HfZrO4 (space group Pc), Ta on Hf's site next to interstitial H, polar orthorhombic phase, Hf and Zr in alternate (001) planes, charge +1, spin 1/2, about C1 symmetry
functional: HSE06
remark: this charge is never the stable one
integrated spin density summed over all H sites: 0.02 electrons
integrated spin density summed over all Hf sites: 0.02 electrons
integrated spin density summed over all O sites: 0.22 electrons
integrated spin density summed over all Ta sites: 0.68 electrons
integrated spin density summed over all Zr sites: 0.07 electrons

bare zinc-blende ZnS(110), recoil ejection of Zn from the surface, single trajectory, Zn bonded to 3 S atoms of the slab and 0.56 Å lower than the highest atom, given 7.413 eV of kinetic energy along the outward normal, 1.22 nm² supercell, T = 0 K
functional: r2SCAN molecular dynamics
Zn rise (t = 12.76 fs): 0.59 angstrom
Zn rise (t = 23.02 fs): 1.04 angstrom
Zn rise (t = 36.45 fs): 1.57 angstrom
Zn rise (t = 49.23 fs): 2.01 angstrom
Zn rise (t = 67.81 fs): 2.53 angstrom
Zn rise (t = 91.54 fs): 3.03 angstrom

transition state for diffusion of H into the N-terminated ε-TaN(10-11) surface, θ_H = 1.2 atoms/nm², between the lowest energy minima in the depth ranges 0–2.15 Å and 2.15–4.3 Å
functional: rev-vdW-DF2
remark: the saddle leads to a state with a displaced host atom
z(H) − z(top atoms of clean surface): -3.76 angstrom
shortest H–Ta distance: 1.96 angstrom
shortest H–N distance: 2.28 angstrom
QTAIM charge of H: -0.51 e

cubic SiC (space group F-43m), stretched along [210], otherwise unconstrained
functional: r²SCAN
transverse strain perpendicular to the loading direction and to [001] at 30% tensile strain: 1.5 %
transverse strain perpendicular to the loading direction and to [001] at 32.5% tensile strain: 1.6 %
transverse strain perpendicular to the loading direction and to [001] at 35% tensile strain: 1.7 %

zinc-blende GaAs (space group F-43m), substitutional tungsten impurity at the gallium site (W_Ga), M_tot = 2 μ_B at q = +1, M_tot = 1 μ_B at q = 0
functional: DD-r2SCAN
remark: the spin is unsure; such barriers missed their lab check, and real ones can be far lower
classical barrier for electron capture at charge state +1 (configuration-coordinate diagram): 0.33 eV
nonradiative electron capture barrier in the Marcus approximation, charge state +1 before capture: 0.35 eV

reaction Al(C2H5)(acac)* → Al(acac)* + C2H5* on Al/Ru-terminated RuAl(110), acac: acetylacetonate
functional: harmonic transition-state theory on RPBE//rev-vdW-DF2
log10 of the forward rate constant in s⁻¹ at 200 °C: 13.0
log10 of the forward rate constant in s⁻¹ at 300 °C: 13.1
log10 of the forward rate constant in s⁻¹ at 400 °C: 13.1
log10 of the reverse reaction rate per site in s⁻¹ at unit coverages and 300 °C: 6.7

bare Ir(111), band of the in-plane vibration of H bonded to three Ir (the lower in wavenumber of 2 such; one mode per cell) at the reacting site before the step OMe* + H* → MeOH (earlier: MeOH dissociates at a bond to H), 1.0 nm² cell
functional: r2SCAN+rVV10
remark: such values missed their lab check in r2SCAN+rVV10
harmonic wavenumber: 656 cm⁻¹
harmonic vibrational frequency upon H-to-D isotopic substitution: 464 cm⁻¹

gaseous AlH2(OH2), name: aquadihydridoaluminium
functional: binary-encounter-Bethe (BEB) theory on G0W0 levels//ωB97X-D3(BJ)
remark: not checked against measurements
peak position of the electron-impact ionization cross section: 57 eV

cubic PtAl2 (space group Fm-3m), vacancy-mediated migration of rhenium, Al-site substitutional–vacancy pair, vacancy also on the Al site
functional: optB86b-vdW on r2SCAN geometries
remark: not checked against measurements; a structure wasn't relaxed in its final electronic state
solute–vacancy binding energy (positive = attractive): 0.44 eV

hydroxylated monoclinic ZrO2(-111), with 4.5 bridging OH per nm², band of the bend of OH bonded to two Zr (the lower in wavenumber of 2 such; one mode per cell) at the reacting site before the step O-H* + O-HfCl3* → (O)2HfCl2* + HCl (earlier: HfCl4 binds at O-H and loses Cl as HCl), 1.3 nm² cell
functional: rev-vdW-DF2
remark: such values missed their lab check in r2SCAN+rVV10
harmonic wavenumber: 709 cm⁻¹

As on Si's site near the interface of SiO2 on Si0.75Ge0.25(001) strained to Si, layer: amorphous SiO2, distance from interface 1: 1.2 Å, bonded atoms: 4 O
functional: TASK
remark: one site in one model; one charge is only metastable; includes a wider rearrangement of the stack; the defect moves or rebonds away from this site; the same calculation in HSE06 missed its lab check
Et − Ev (0/-1), Si0.75Ge0.25: -0.04 eV

triclinic Ge4SeS3 (space group P-1), substitutional antimony impurity at the sulfur site (Sb_S), ordered-alloy cell, site 2i, Ge coordination number 3, mean interatomic distance to these Ge atoms 2.44 Å
functional: HSE06
remark: may be too deep; a charge may not be stable; not checked against measurements
zero-phonon line energy E_ZPL for capture of an electron by the defect with charge 0: 1.20 eV
relaxation energy for electron capture in charge state 0: 0.25 eV
avg. phonon energy (e⁻ capture at q = 0): 19 meV
lower bound on the electron–phonon coupling strength (Huang–Rhys S) for electron capture at defect charge 0: 13.2
classical CC-diagram barrier to nonradiative electron trapping by a defect of charge 0: 0.92 eV
emission maximum assuming radiative electron capture by a center of charge 0: 0.96 eV

zircon-type HfSiO4, substitutional phosphorus impurity at the silicon site complexed with a hafnium vacancy (P_Si–V_Hf), charge 0, spin 1/2, about C1 symmetry, nucleus: Hf with 8 O at 1.97 to 2.36 Å, 2.36 Å from the atom with the most spin
functional: PBEsol on HSE06 geometries
remark: this charge is never the stable one
integrated spin magnetization in the atom's Voronoi volume: -0.008 electrons

second TS of Si-N bond scission by H3PO4 in aqueous solution (Si(OH)3-NH2 cluster model of silicon nitride), no further explicit waters, etchant at 1 mol/L, associative path; at this point: Si-N breaks
functional: ωB97M-V/SMD//B3LYP-D4
Wiberg bond index (WBI) for the Si-N bond to the departing group: 0.06
partial charge on the central Si from IAO population analysis: 1.95 e
net atomic charge of the leaving N from IAO population analysis: -0.87 e

pristine Rh(111), ordered monolayer of the phosphonic acid C6H6F9O3P (R-PO(OH)2 → RPO3H* + ½ H2, R = 1H,1H,2H,2H-perfluorohexyl), packing density 2.3 molecules/nm², 1 per supercell
functional: BEEF-vdW on rev-vdW-DF2 geometries
remark: this kind of calculation missed its lab check; such changes were mostly too negative
WF shift vs. uncoated substrate: -0.39 eV

amorphous In-Ga-Zn oxide (In:Ga:Zn = 10:1:1), O atom (bonded to 2 In, 1 Ga and 1 Zn; to 1 In, 1 Ga and 1 Zn without the defect; 2.48 Å from the defect) at interstitial H (charge -1; as H on metal; nearest metals Zn at 1.9 Å, Ga at 2.0 Å, In at 2.1 Å, In at 3.1 Å and In at 3.1 Å)
functional: r²SCAN
remark: such values missed their lab check; a learned potential made the glass; usually not the lowest form at this charge
nuclear quadrupole coupling constant C_Q of ¹⁷O: -4.26 MHz
asymmetry parameter η of the electric field gradient tensor: 0.21